Simulation summary

According to the study of a defect in HSE06 (with r²SCAN's lattice and size correction), a Sn dopant on an Al site in orthorhombic AlScSe3 in Pnma has an EC − ED for Sn (HSE06) of 1.02 eV, a HSE06 acceptor ionisation energy of the defect, measured from the top of the valence band of 1.64 eV and a min(ET − EV, EC − ET) for the deepest defect level in HSE06 of 1.02 eV.